According to HSE06+D3(BJ)//r2SCAN+rVV10, 2-atom rhenium cluster on the (111) surface of silicon, each top Si atom capped by one H (lowest form found, including any reaction with the surface) (remark: the same calculation in r2SCAN+rVV10 missed its lab check; it reacts with the surface, and a lower structure may well be missing; the program warned about an electronic state) has an E_b/n relative to isolated adatoms (positive = attractive) of 0.32 eV. According to r2SCAN molecular dynamics, the recoil ejection of Cl from the surface of initially bare monoclinic HfO2(-111), then modified (O replaced by 2 Cl: 0.8 per nm²) (kick along the outward normal to the Cl atom, which has 2 Cl-Hf bonds to the surface and lies 0.20 Å below the highest atom, 1.31 nm² cell at 0 K, one trajectory after a recoil of 6.731 eV) (remark: the fragment may still share charge with the slab where its flight was stopped) has a surface-normal KE of Cl (t = 8.86 fs) of 6.07 eV, a surface-normal KE of Cl (t = 18.65 fs) of 4.94 eV, a surface-normal KE of Cl (t = 27.64 fs) of 4.09 eV, a surface-normal KE of Cl (t = 39.58 fs) of 3.29 eV, a surface-normal KE of Cl (t = 52.81 fs) of 2.69 eV and a surface-normal KE of Cl (t = 64.81 fs) of 2.32 eV. According to r2SCAN + T-matrix and Boltzmann transport, a Sn-for-In substitution in zinc-blende InP (charge +1, no free-carrier scattering, 1e20 defects/cm³) (remark: this method missed its lab check on dopants that give free carriers) has a ⟨τ_ph-def⁻¹⟩ at 0.5 THz (mass difference only) of 6.1e-05 ns⁻¹, a ⟨τ_ph-def⁻¹⟩ at 1 THz (mass difference only) of 0.0014 ns⁻¹, a ⟨τ_ph-def⁻¹⟩ at 1.5 THz (mass difference only) of 0.018 ns⁻¹, a ⟨τ_ph-def⁻¹⟩ at 2 THz (mass difference only) of 0.14 ns⁻¹ and a ⟨τ_ph-def⁻¹⟩ at 3 THz (mass difference only) of 0.14 ns⁻¹. According to DFT (r2SCAN), Sc on Ir's site at the antiphase boundary on (110) in IrAl [Pm-3m, #221] (with a shift of 1/2[1-11], after sliding sideways from the ideal structure) has a Bader charge of Sc at the site nearest the fault plane of 1.48 e, a distance between scandium and its closest atom, for Sc on the site nearest the fault plane of 2.717 Å, a net atomic charge of Sc from Bader analysis, far from the fault of 1.42 e, a nearest-neighbor distance of Sc far from the fault of 2.698 Å and a relaxation volume far from the fault of 8.1 Å3. According to ωB97M-V//ωB97X-D3(BJ), gaseous 4-FC6H4NH2 (name: 4-fluoroaniline) has a vertical IP of 7.97 eV and an IP_ad of 7.57 eV. At the rev-vdW-DF2 level, the surface reaction chain-C6(ads) → CCCCC(ads) + C(ads) on the Si-terminated (111) surface of NiSi2 (chain-C6: a chain of bare carbon atoms) (remark: not checked against measurements; the surface itself rearranges) shows a surface reaction energy ΔE, each adsorbate in its own cell of 1.90 eV. At the transition-state theory on HSE06-D3(BJ)//r2SCAN+rVV10 level, the reaction N-H* + HfCl4 → N-HfCl3* + HCl at a full inhibitor layer of trichloro(propyl)silane (bound by Si(nPr)Cl3 + H* → SiC3H7Cl2* + HCl; 2.6 per nm²), less one molecule per cell, on amorphous Si3N4 with 4.3×10¹⁴ cm⁻² NH2 and 4.3×10¹⁴ cm⁻² NH (1.16 nm² cell, gas at 10 Pa) (remark: not checked against measurements; an unconfirmed saddle; its edge-sharing tetrahedra may be unusually reactive; one patch of a glass that a learned potential made; the slab has a lower form; with estimated vibrations) shows a lg(k/s⁻¹) for the reaction starting from the adsorbed state, 250 °C of -1.3. At the PBE0-D3(BJ) on r2SCAN+rVV10 geometries level, the reaction Al-N + H2O → Al-OH + H-N of one molecule with one Al-N bond in amorphous Al3O3N network (mean over 2 typical bonds) (remark: barely checked against measurements; a learned potential made the glass; probably about 0.2 eV too low, to judge by coupled cluster on molecules; the search is unsure in glasses with a metal; many such bonds gave no path; the molecule may have easier ways to react; at some sites the attacked bond doesn't fully break; at some sites a higher saddle may lie on the way) shows an E(TS) − E(free molecule) − E(empty glass) of 1.66 eV.